Calculated properties

amorphous oxide of In and Ga in the atomic ratio 1:5, O atom (bonded to 1 In and 2 Ga; 3.09 Å from the defect) at an O vacancy holding one H (charge -1; as H on metal; the missing O was bonded to 1 In and 2 Ga; nearest metals In at 1.8 Å, Ga at 2.0 Å, Ga at 2.2 Å, Ga at 3.3 Å and Ga at 3.5 Å) / HSE06 on r²SCAN geometries (remark: such values missed their lab check; a learned potential made the glass; metals trap two of the electrons, and in HSE06 such forms are almost never as stable as charge +1) / C_Q (e²qQ/h) of ¹⁷O: 4.35 MHz
amorphous In-Ga oxide (In:Ga = 1:2), O atom (bonded to 2 In and 2 Ga at 1.86 to 2.36 Å), defect-free, quenched sample 8 / r²SCAN (remark: such values missed their lab check; a learned potential made the glass) / C_Q (e²qQ/h) of ¹⁷O: -2.69 MHz / EFG tensor asymmetry: 0.52
amorphous oxide of Ga and Zn in the atomic ratio 1:2, O atom (bonded to 1 Ga and 3 Zn; 3.38 Å from the defect) at an O vacancy (charge +2; the missing O was bonded to 4 Zn; nearest metals Zn at 1.9 Å, Zn at 2.1 Å, Zn at 2.4 Å, Zn at 3.0 Å and Zn at 3.3 Å) / LAK on r²SCAN geometries (remark: such values missed their lab check; a learned potential made the glass) / C_Q (e²qQ/h) of ¹⁷O: -1.37 MHz
amorphous oxide of Ga and Zn in the atomic ratio 5:1, O atom (bonded to 3 Ga at 1.86 to 1.97 Å), pristine, quenched model 4 / HSE06 on r²SCAN geometries (remark: such values missed their lab check; a learned potential made the glass) / C_Q (e²qQ/h) of ¹⁷O: 5.25 MHz
amorphous multicomponent oxide with In, Ga and Zn cations in a mole ratio of 3:2:1, O atom (bonded to 1 In and 2 Ga; 3.74 Å from the defect) at interstitial H (charge -1; as H on metal; nearest metals Zn at 1.7 Å, In at 2.0 Å, Ga at 3.0 Å, In at 3.3 Å and Zn at 3.4 Å) / LAK on r²SCAN geometries (remark: such values missed their lab check; a learned potential made the glass; usually not the lowest form at this charge; includes a lasting rearrangement of the glass) / C_Q (e²qQ/h) of ¹⁷O: 3.82 MHz
amorphous Ga-Zn oxide (Ga:Zn = 2:1), O atom (bonded to 2 Ga and 1 Zn; 1.91 Å from the defect) at interstitial H (charge +1; as a hydroxyl; nearest metals Zn at 2.4 Å, Ga at 2.4 Å, Ga at 2.6 Å, Zn at 2.6 Å and Ga at 2.8 Å) / LAK on r²SCAN geometries (remark: such values missed their lab check; a learned potential made the glass; includes a lasting rearrangement of the glass) / C_Q (e²qQ/h) of ¹⁷O: 4.96 MHz
amorphous multicomponent oxide with In, Ga and Zn cations in a mole ratio of 5:1:3, O atom (bonded to 2 In and 1 Zn at 1.89 to 2.10 Å), pristine, quenched model 5 / r²SCAN (remark: such values missed their lab check; a learned potential made the glass; the sign means little, as η is near 1) / C_Q (e²qQ/h) of ¹⁷O: 3.21 MHz / EFG tensor asymmetry: 0.98
amorphous multicomponent oxide with In, Ga and Zn cations in a mole ratio of 1:1:2, O atom (bonded to 1 In, 1 Ga and 2 Zn; 2.76 Å from the defect) at interstitial H (charge -1; as H on metal; nearest metals Zn at 1.6 Å, In at 1.9 Å, Ga at 2.5 Å, Ga at 3.0 Å and Ga at 3.4 Å) / r²SCAN (remark: such values missed their lab check; a learned potential made the glass; usually not the lowest form at this charge; includes a lasting rearrangement of the glass) / C_Q (e²qQ/h) of ¹⁷O: -2.32 MHz / EFG tensor asymmetry: 0.87
amorphous oxide of In and Zn in the atomic ratio 1:2, O atom (bonded to 2 In and 2 Zn; 2.99 Å from the defect) at interstitial H (charge -1; as a hydroxyl; nearest metals Zn at 2.5 Å, In at 2.8 Å, Zn at 2.9 Å, Zn at 3.1 Å and In at 3.1 Å) / LAK on r²SCAN geometries (remark: such values missed their lab check; a learned potential made the glass; it may ionize in a larger cell; metals trap two of the electrons, and in HSE06 such forms are almost never as stable as charge +1) / C_Q (e²qQ/h) of ¹⁷O: -3.58 MHz
amorphous oxide of In and Ga in the atomic ratio 2:1, O atom (bonded to 2 In and 2 Ga; 3.93 Å from the defect) at interstitial H (charge -1; as a hydroxyl; nearest metals Ga at 2.3 Å, Ga at 2.4 Å, In at 2.6 Å, In at 2.8 Å and Ga at 3.0 Å) / r²SCAN (remark: such values missed their lab check; a learned potential made the glass; it may ionize in a larger cell; metals trap two of the electrons, and in HSE06 such forms are almost never as stable as charge +1; includes a lasting rearrangement of the glass; the sign means little, as η is near 1) / C_Q (e²qQ/h) of ¹⁷O: 1.88 MHz / EFG tensor asymmetry: 0.96
amorphous multicomponent oxide with In, Ga and Zn cations in a mole ratio of 2:3:1, O atom (bonded to 3 In; 3.65 Å from the defect) at an O vacancy with one H 2.9 Å away (charge -1; as H on metal; the missing O was bonded to 1 In and 2 Ga; the metals nearest to the vacant site are Ga at 1.4 Å, Ga at 1.6 Å, In at 2.2 Å, Ga at 2.8 Å and Ga at 3.5 Å) / LAK on r²SCAN geometries (remark: such values missed their lab check; a learned potential made the glass; metals trap two of the electrons, and in HSE06 such forms are almost never as stable as charge +1) / C_Q (e²qQ/h) of ¹⁷O: 5.16 MHz
amorphous oxide of In and Ga in the atomic ratio 3:1, O atom (bonded to 3 In; 3.79 Å from the defect) at an O vacancy (charge 0; the missing O was bonded to 4 In; nearest metals In at 1.8 Å, In at 2.0 Å, In at 2.4 Å, In at 2.6 Å and In at 3.3 Å) / LAK on r²SCAN geometries (remark: such values missed their lab check; a learned potential made the glass; it may ionize in a larger cell) / C_Q (e²qQ/h) of ¹⁷O: 4.18 MHz
amorphous oxide of In and Ga in the atomic ratio 1:1, O atom (bonded to 3 In and 1 Ga; 3.18 Å from the defect) at an O vacancy (charge 0; the missing O was bonded to 2 In and 1 Ga; nearest metals Ga at 1.6 Å, In at 2.0 Å, In at 2.3 Å, In at 3.6 Å and In at 3.7 Å) / LAK on r²SCAN geometries (remark: such values missed their lab check; a learned potential made the glass) / C_Q (e²qQ/h) of ¹⁷O: 1.11 MHz
amorphous multicomponent oxide with In, Ga and Zn cations in a mole ratio of 3:1:2, O atom (bonded to 1 In and 3 Zn; 3.57 Å from the defect) at interstitial H (charge +1; as a hydroxyl; nearest metals In at 2.4 Å, In at 2.4 Å, Ga at 2.4 Å, Zn at 2.6 Å and Zn at 3.2 Å) / HSE06 on r²SCAN geometries (remark: such values missed their lab check; a learned potential made the glass) / C_Q (e²qQ/h) of ¹⁷O: -2.74 MHz
amorphous multicomponent oxide with In, Ga and Zn cations in a mole ratio of 1:3:6, O atom (bonded to 1 In and 3 Zn at 1.92 to 2.14 Å), pristine, quenched model 7 / r²SCAN (remark: such values missed their lab check; a learned potential made the glass) / C_Q (e²qQ/h) of ¹⁷O: 3.29 MHz / EFG tensor asymmetry: 0.41
amorphous Ga2O3, O atom (bonded to 3 Ga; 2.77 Å from the defect) at interstitial H (charge +1; as a hydroxyl; nearest metals Ga at 2.3 Å, Ga at 2.4 Å, Ga at 2.4 Å, Ga at 2.5 Å and Ga at 2.9 Å) / LAK on r²SCAN geometries (remark: such values missed their lab check; a learned potential made the glass) / C_Q (e²qQ/h) of ¹⁷O: 5.60 MHz
amorphous multicomponent oxide with In, Ga and Zn cations in a mole ratio of 5:1:6, O atom (bonded to 1 In, 1 Ga and 2 Zn; 3.01 Å from the defect) at an O vacancy holding one H (charge -1; as H on metal; the missing O was bonded to 4 Zn; nearest metals Zn at 1.8 Å, Zn at 1.9 Å, Zn at 2.1 Å, Zn at 2.1 Å and Ga at 3.5 Å) / LAK on r²SCAN geometries (remark: such values missed their lab check; a learned potential made the glass; it may ionize in a larger cell; metals trap two of the electrons, and in HSE06 such forms are almost never as stable as charge +1) / C_Q (e²qQ/h) of ¹⁷O: 1.74 MHz
amorphous In-Zn oxide (In:Zn = 5:1), O atom (bonded to 4 In at 2.15 to 2.22 Å), defect-free, quenched sample 7 / r²SCAN (remark: such values missed their lab check; a learned potential made the glass; the sign means little, as η is near 1) / C_Q (e²qQ/h) of ¹⁷O: 1.21 MHz / EFG tensor asymmetry: 0.95
amorphous In-Zn oxide (In:Zn = 2:1), O atom (bonded to 2 In and 2 Zn at 1.96 to 2.27 Å), defect-free, quenched sample 5 / r²SCAN (remark: such values missed their lab check; a learned potential made the glass) / C_Q (e²qQ/h) of ¹⁷O: -1.90 MHz / EFG tensor asymmetry: 0.53
amorphous multicomponent oxide with In, Ga and Zn cations in a mole ratio of 2:1:2, O atom (bonded to 4 Zn; to 1 Ga and 3 Zn without the defect; 3.79 Å from the defect) at interstitial H (charge +1; as a hydroxyl; nearest metals Zn at 2.5 Å, Zn at 2.6 Å, In at 2.8 Å, In at 2.8 Å and In at 3.2 Å) / LAK on r²SCAN geometries (remark: such values missed their lab check; a learned potential made the glass; includes a lasting rearrangement of the glass) / C_Q (e²qQ/h) of ¹⁷O: 1.77 MHz
amorphous multicomponent oxide with In, Ga and Zn cations in a mole ratio of 1:1:4, O atom (neighbours Zn at 1.86 Å (which has 2 O), Zn at 1.94 Å (4 O), In at 2.06 Å (5 O); 3.39 Å from the defect) at an O vacancy holding one H (charge -1; as H on metal; the missing O was bonded to 1 In and 3 Zn; nearest metals Zn at 1.7 Å, Zn at 1.9 Å, Zn at 2.0 Å, In at 2.4 Å and Zn at 3.6 Å) / HSE06 on r²SCAN geometries (remark: such values missed their lab check; a learned potential made the glass; it may ionize in a larger cell; metals trap two of the electrons, and in HSE06 such forms are almost never as stable as charge +1; includes a lasting rearrangement of the glass) / C_Q (e²qQ/h) of ¹⁷O: 4.71 MHz / EFG tensor asymmetry: 0.70
amorphous Ga-Zn oxide (Ga:Zn = 1:5), O atom (bonded to 2 Ga and 1 Zn; to 1 Ga and 2 Zn without the defect; 3.87 Å from the defect) at interstitial H (charge -1; as a hydroxyl; nearest metals Zn at 2.4 Å, Zn at 2.6 Å, Zn at 2.7 Å, Zn at 2.7 Å and Zn at 2.7 Å) / LAK on r²SCAN geometries (remark: such values missed their lab check; a learned potential made the glass; metals trap two of the electrons, and in HSE06 such forms are almost never as stable as charge +1; includes a lasting rearrangement of the glass) / C_Q (e²qQ/h) of ¹⁷O: 4.57 MHz
amorphous multicomponent oxide with In, Ga and Zn cations in a mole ratio of 1:2:1, O atom (bonded to 1 In, 1 Ga and 2 Zn; 3.31 Å from the defect) at interstitial H (charge -1; as H on metal; nearest metals Zn at 1.7 Å, Ga at 1.9 Å, Zn at 2.4 Å, Ga at 2.5 Å and In at 3.4 Å) / LAK on r²SCAN geometries (remark: such values missed their lab check; a learned potential made the glass; usually not the lowest form at this charge) / C_Q (e²qQ/h) of ¹⁷O: -4.13 MHz
amorphous oxide of Ga and Zn in the atomic ratio 1:1, O atom (bonded to 3 Ga; to 2 Ga without the defect; 2.60 Å from the defect) at interstitial H (charge -1; as H on metal; nearest metals Ga at 1.5 Å, Zn at 2.1 Å, Ga at 2.7 Å, Zn at 2.9 Å and Ga at 3.1 Å) / r²SCAN (remark: such values missed their lab check; a learned potential made the glass; usually not the lowest form at this charge; includes a lasting rearrangement of the glass; the sign means little, as η is near 1) / C_Q (e²qQ/h) of ¹⁷O: 3.51 MHz / EFG tensor asymmetry: 0.98
amorphous multicomponent oxide with In, Ga and Zn cations in a mole ratio of 10:1:1, O atom (bonded to 3 In and 1 Zn at 2.01 to 2.34 Å), pristine, quenched model 5 / HSE06 on r²SCAN geometries (remark: such values missed their lab check; a learned potential made the glass) / C_Q (e²qQ/h) of ¹⁷O: 2.65 MHz
amorphous multicomponent oxide with In, Ga and Zn cations in a mole ratio of 1:3:2, O atom (bonded to 1 In, 2 Ga and 1 Zn at 1.98 to 2.14 Å), pristine, quenched model 6 / HSE06 on r²SCAN geometries (remark: such values missed their lab check; a learned potential made the glass) / C_Q (e²qQ/h) of ¹⁷O: -1.26 MHz
amorphous In-Zn oxide (In:Zn = 1:5), O atom (bonded to 1 In and 3 Zn; 3.07 Å from the defect) at an O vacancy holding one H (charge +1; as H on metal; the missing O was bonded to 1 In and 3 Zn; nearest metals Zn at 2.0 Å, Zn at 2.2 Å, In at 2.6 Å, Zn at 2.7 Å and Zn at 3.2 Å) / r²SCAN (remark: such values missed their lab check; a learned potential made the glass) / C_Q (e²qQ/h) of ¹⁷O: 2.32 MHz / EFG tensor asymmetry: 0.64
amorphous multicomponent oxide with In, Ga and Zn cations in a mole ratio of 1:4:1, O atom (bonded to 1 In, 1 Ga and 1 Zn; 2.58 Å from the defect) at interstitial H (charge -1; as H on metal; nearest metals Ga at 1.6 Å, Zn at 2.7 Å, Ga at 3.1 Å, Ga at 3.2 Å and Zn at 3.3 Å) / LAK on r²SCAN geometries (remark: such values missed their lab check; a learned potential made the glass; usually not the lowest form at this charge) / C_Q (e²qQ/h) of ¹⁷O: 5.57 MHz
amorphous In-Ga-Zn oxide (In:Ga:Zn = 4:1:1), O atom (bonded to 5 In at 2.19 to 2.41 Å), defect-free, quenched sample 6 / r²SCAN (remark: such values missed their lab check; a learned potential made the glass) / C_Q (e²qQ/h) of ¹⁷O: 2.33 MHz / EFG tensor asymmetry: 0.34
amorphous multicomponent oxide with In, Ga and Zn cations in a mole ratio of 2:1:3, O atom (bonded to 1 In, 1 Ga and 2 Zn at 1.84 to 2.15 Å), pristine, quenched model 7 / HSE06 on r²SCAN geometries (remark: such values missed their lab check; a learned potential made the glass) / C_Q (e²qQ/h) of ¹⁷O: -2.42 MHz
amorphous multicomponent oxide with In, Ga and Zn cations in a mole ratio of 3:1:1, O atom (bonded to 2 In and 2 Zn; 3.91 Å from the defect) at an O vacancy with one H 2.9 Å away (charge -1; as H on metal; the missing O was bonded to 2 In, 1 Ga and 1 Zn; the metals nearest to the vacant site are In at 1.4 Å, Ga at 1.7 Å, In at 2.5 Å, Zn at 2.5 Å and In at 3.6 Å) / HSE06 on r²SCAN geometries (remark: such values missed their lab check; a learned potential made the glass; metals trap two of the electrons, and in HSE06 such forms are almost never as stable as charge +1) / C_Q (e²qQ/h) of ¹⁷O: 1.24 MHz
amorphous oxide of In and Zn in the atomic ratio 1:1, O atom (bonded to 2 In and 3 Zn at 2.14 to 2.35 Å), pristine, quenched model 5 / r²SCAN (remark: such values missed their lab check; a learned potential made the glass) / C_Q (e²qQ/h) of ¹⁷O: 1.79 MHz / EFG tensor asymmetry: 0.73